{"compound": "Ba3PtS2 (barium platinum sulfide)", "space_group": "Immm, #71", "method": "r²SCAN+rVV10", "S rms displacement from equilibrium along a, ⟨u_a²⟩^(1/2), at 298 K [angstrom]": 0.108, "square root of the b-axis mean-square displacement of S at 298 K [angstrom]": 0.106, "√⟨u_c²⟩ of S at 298 K [angstrom]": 0.108}
{"compound": "Ba2V2O5", "space_group": "P4/mmm", "method": "r²SCAN+U", "E_form [eV atom⁻¹]": -2.69}